Computed values

a 4-layer stack of GaS in AbbA CaaC AbbA BaaB stacking, sites lettered from the bottom, anions in capitals / HSE06 on r²SCAN+rVV10 geometries (remark: not checked against measurements) / wavefunction weight on layer 1 from the bottom at the conduction band edge Ec 4 % / wavefunction weight on layer 2 from the bottom at the conduction band edge Ec 26 % / wavefunction weight on layer 3 from the bottom at the conduction band edge Ec 46 % / wavefunction weight on layer 4 from the bottom at the conduction band edge Ec 24 %